Computed values

Sc<sub>2</sub>Co [I4/mcm, tetragonal] / HSE06 hybrid DFT / magnetic moment: 0.06 μB per atom
orthorhombic gadolinium ferrite / BLYP (remark: in its own antiferromagnetic order) / magnetic moment: 0.00 μB per atom; vs expt.: saturation moment per atom 0.0098 μB (orthoferrite, in a saturating field, weak ferromagnetic moment of canted antiferromagnet)